Calculated properties

Calculations on a sheet of ordered SnS0.5Se1.5 (#6) (2 layers) with PBE+D3(BJ) yield a mean nearest-neighbor separation of 2.665 angstrom, a distance between the outermost atomic planes of 9.203 angstrom and an average interlayer spacing of 5.980 angstrom.

Calculations on Ti5Si3C (#193) with DFT (PBEsol) yield a DOS near E_F (about ±0.4 eV) of 0.565 states/eV per atom.